First-principles data

LDA gives perovskite BaTiO3 with 1 Zn for Ti and 1 O vacancy in 8 formula units (lowest arrangement found, stress-free, space group Cm, pseudocubic axes a ≤ b ≤ c) (remark: the same calculation in PBEsol on the r2SCAN+rVV10 structure missed its lab check) a clamped-ion permittivity ε_∞,a of 6.08, a clamped-ion permittivity along the b axis of 6.08 and an optical dielectric constant along the c axis of 5.78.
PBEsol predicts that anatase TiO2 with 4 P_Ti + 1 Ti vacancy per 16 f.u. (minimum-energy configuration among those examined, symmetry P1, at zero applied stress, ideal anatase axes ordered a ≤ b) (remark: the same calculation in PBEsol on the r2SCAN+rVV10 structure missed its lab check) has a clamped-ion permittivity ε_∞,a of 5.00, a clamped-ion permittivity along the b axis of 4.49 and an optical dielectric constant along the c axis of 4.47.
LDA predicts that perovskite SrHfO3 with 2 Nd for Sr and 1 Sr vacancy in 8 formula units (lowest arrangement found, stress-free, space group Pm, pseudocubic axes a ≤ b ≤ c) (remark: the same calculation in PBEsol on the r2SCAN+rVV10 structure missed its lab check) has a clamped-ion permittivity ε_∞,a of 4.46, a clamped-ion permittivity along the b axis of 4.47 and an optical dielectric constant along the c axis of 4.55.
LDA predicts that Ga-doped anatase TiO2 with 2 Ga substituting for Ti and 1 oxygen vacancy per 24 formula units (most stable configuration found, fully relaxed, Pm symmetry, ideal anatase axes, a ≤ b) (remark: the same calculation in PBEsol on the r2SCAN+rVV10 structure missed its lab check) has a clamped-ion permittivity ε_∞,a of 6.50, a clamped-ion permittivity along the b axis of 6.28 and an optical dielectric constant along the c axis of 5.99.
PBEsol on r²SCAN+rVV10 geometries predicts that Ruddlesden-Popper Sr5Ti4O13 in which La occupies 1 of the Sr sites and Al occupies 1 of the Ti sites in each 2-formula-unit cell (lowest-energy arrangement found, stress-free, space group C2, axes of the ideal Ruddlesden-Popper cell with a ≤ b) (remark: this method missed its lab check) has a clamped-ion permittivity ε_∞,a of 5.64, a clamped-ion permittivity along the b axis of 5.59 and an optical dielectric constant along the c axis of 5.42.
PBEsol gives perovskite BaTiO3 with 1 Zn for Ti and 2 La for Ba in 8 formula units (lowest arrangement found, stress-free, space group Cm, pseudocubic axes a ≤ b ≤ c) (remark: the same calculation in PBEsol on the r2SCAN+rVV10 structure missed its lab check) a clamped-ion permittivity ε_∞,a of 6.11, a clamped-ion permittivity along the b axis of 5.88 and an optical dielectric constant along the c axis of 5.88.
PBEsol on r²SCAN+rVV10 geometries predicts that TiO2 (anatase, 16 f.u.) with Ti partially replaced by 1 Be and 1 W (minimum-energy configuration among those examined, symmetry P1, at zero applied stress, ideal anatase axes ordered a ≤ b) (remark: this method missed its lab check) has a clamped-ion permittivity ε_∞,a of 6.59, a clamped-ion permittivity along the b axis of 6.47 and an optical dielectric constant along the c axis of 5.98.
PBEsol predicts that CaTiO3 (perovskite, 8 f.u.) with Gd-for-Ca substitution (×2) and Ca vacancy (×1) (lowest-energy configuration found, zero stress, space group Pm, pseudocubic axes with a ≤ b ≤ c) (remark: the same calculation in PBEsol on the r2SCAN+rVV10 structure missed its lab check) has a clamped-ion permittivity ε_∞,a of 6.16, a clamped-ion permittivity along the b axis of 5.99 and an optical dielectric constant along the c axis of 6.05.